DFT results

We ran RPBE on rescaled r2SCAN geometries on a suspended 0.81 nm diameter [111]-oriented nanowire of cubic rhodium aluminide (Pm3̄m, No. 221) (20 atoms per repeat, as Al10Rh10, 300 K, current along the wire) (remark: not checked against measurements) and found that its ballistic Landauer conductance at μ − EF = -0.2 eV is 3.20 G₀, its ballistic Landauer conductance at μ − EF = -0.1 eV is 3.89 G₀, its ballistic Landauer conductance at μ − EF = +0.1 eV is 3.92 G₀ and its ballistic Landauer conductance at μ − EF = +0.2 eV is 4.70 G₀.
We ran r2SCAN+rVV10 on the reaction GeH2(g) + H* → GeH3* (insertion in a surface bond) at a surface Si atom on Si(110) surface covered with adsorbed hydrogen (1.25 nm² cell) (remark: not checked against measurements) and found that its energy of adsorption before reaction, with negative values for bound states is -0.92 eV and its E_rxn (product vs. separated reactants) is -2.19 eV.